Computed values

| compound | system | method | remark | In 3d core-level shift (CLS) from the mean In binding energy in the pristine film [eV] |
|---|---|---|---|---|
| amorphous phase of In-Ga-Zn-O with 10:1:1 cation stoichiometry | In atom (with a share of the trapped electrons; neighbours O at 2.14, 2.24, 2.24, 2.32 and 2.35 Å; nearest metal In at 2.93 Å; 2.67 Å from the defect) at interstitial H (charge -1; as a hydroxyl; nearest metals In at 2.5 Å, In at 2.7 Å, In at 2.8 Å, Ga at 2.8 Å and Ga at 2.9 Å) | r2SCAN ΔSCF | not checked against measurements; a learned potential made the glass; it may ionize in a larger cell; metals trap two of the electrons, and in HSE06 such forms are almost never as stable as charge +1; without the cell's charged background, about 0.2 eV higher per unit of positive charge | -0.50 |
| non-crystalline In-Zn oxide of metal composition In:Zn = 1:2 | In atom (neighbours O at 2.05, 2.13, 2.14, 2.17 and 2.26 Å; nearest metal Zn at 3.18 Å; 2.47 Å from the defect) at interstitial H (charge +1; as a hydroxyl; nearest metals In at 2.5 Å, In at 2.5 Å, In at 2.6 Å, In at 2.7 Å and In at 3.5 Å) | LAK ΔSCF on r2SCAN geometries | not checked against measurements; a learned potential made the glass; includes a lasting rearrangement of the glass; without the cell's charged background, about 0.2 eV higher per unit of positive charge | 0.22 |
| non-crystalline In-Ga oxide of metal composition In:Ga = 1:1 | In atom (with a share of the trapped electrons; neighbours O at 2.06, 2.11 and 2.24 Å; nearest metal In at 2.79 Å; 4.55 Å from the defect) at interstitial H (charge -1; as a hydroxyl; nearest metals Ga at 2.3 Å, Ga at 2.6 Å, In at 2.6 Å, Ga at 2.7 Å and In at 2.7 Å) | LAK ΔSCF on r2SCAN geometries | not checked against measurements; a learned potential made the glass; metals trap two of the electrons, and in HSE06 such forms are almost never as stable as charge +1; includes a lasting rearrangement of the glass; without the cell's charged background, about 0.2 eV higher per unit of positive charge | -0.10 |
| amorphous phase of In-Ga-Zn-O with 3:2:1 cation stoichiometry | In atom (neighbours O at 2.08, 2.12, 2.12, 2.23 and 2.31 Å; nearest metal Ga at 3.03 Å; 2.24 Å from the defect) at an O vacancy (charge +2; the missing O was bonded to 1 In, 1 Ga and 1 Zn; nearest metals In at 2.2 Å, Ga at 2.5 Å, Zn at 2.7 Å, Zn at 2.7 Å and In at 3.5 Å) | r2SCAN ΔSCF | not checked against measurements; a learned potential made the glass; without the cell's charged background, about 0.2 eV higher per unit of positive charge | 0.69 |
| non-crystalline In-Ga oxide of metal composition In:Ga = 2:1 | In atom (neighbours O at 2.12, 2.18, 2.19, 2.24 and 2.37 Å; H at 1.79 Å; nearest metal In at 3.20 Å; 1.79 Å from the defect) at an O vacancy holding one H (charge -1; as H on metal; the missing O was bonded to 2 In and 1 Ga; nearest metals Ga at 1.6 Å, In at 1.9 Å, In at 2.4 Å, In at 3.1 Å and Ga at 3.1 Å) | LAK ΔSCF on r2SCAN geometries | not checked against measurements; a learned potential made the glass; metals trap two of the electrons, and in HSE06 such forms are almost never as stable as charge +1; without the cell's charged background, about 0.2 eV higher per unit of positive charge | -0.09 |
| non-crystalline In-Zn oxide of metal composition In:Zn = 5:1 | In atom (with a share of the trapped electrons; neighbours O at 2.14, 2.18, 2.23, 2.32 and 2.45 Å; nearest metal In at 3.03 Å; 2.69 Å from the defect) at interstitial H (charge -1; as a hydroxyl; nearest metals In at 2.6 Å, In at 2.7 Å, In at 2.7 Å, In at 3.0 Å and In at 3.1 Å) | r2SCAN ΔSCF | not checked against measurements; a learned potential made the glass; it may ionize in a larger cell; metals trap two of the electrons, and in HSE06 such forms are almost never as stable as charge +1; includes a lasting rearrangement of the glass; without the cell's charged background, about 0.2 eV higher per unit of positive charge | -0.55 |
| amorphous phase of In-Ga-Zn-O with 3:1:1 cation stoichiometry | In atom (neighbours O at 2.06, 2.13, 2.13, 2.14 and 2.23 Å; nearest metal In at 3.14 Å; 2.22 Å from the defect) at an O vacancy (charge +2; the missing O was bonded to 2 In and 1 Ga; nearest metals Ga at 2.1 Å, In at 2.2 Å, In at 2.3 Å, In at 3.1 Å and Zn at 3.4 Å) | r2SCAN ΔSCF | not checked against measurements; a learned potential made the glass; without the cell's charged background, about 0.2 eV higher per unit of positive charge | 0.21 |
| non-crystalline In-Ga oxide of metal composition In:Ga = 3:1 | In atom (with a share of the trapped electrons; neighbours O at 2.10, 2.25, 2.26 and 2.44 Å; nearest metal In at 3.04 Å; 1.68 Å from the defect) at an O vacancy (charge 0; the missing O was bonded to 4 In; nearest metals In at 1.7 Å, In at 2.3 Å, In at 2.6 Å, In at 2.7 Å and Ga at 2.9 Å) | LAK ΔSCF on r2SCAN geometries | not checked against measurements; a learned potential made the glass; it may ionize in a larger cell | -0.62 |
| amorphous In-Ga-Zn oxide (In:Ga:Zn = 5:1:3) | In atom (with a share of the trapped electrons; neighbours O at 2.12, 2.18, 2.30 and 2.52 Å; nearest metal Zn at 3.11 Å; 3.77 Å from the defect) at interstitial H (charge -1; as a hydroxyl; nearest metals Zn at 2.5 Å, Zn at 2.8 Å, In at 2.8 Å, In at 2.8 Å and Zn at 2.8 Å) | r2SCAN ΔSCF | not checked against measurements; a learned potential made the glass; it may ionize in a larger cell; metals trap two of the electrons, and in HSE06 such forms are almost never as stable as charge +1; includes a lasting rearrangement of the glass; without the cell's charged background, about 0.2 eV higher per unit of positive charge | -0.93 |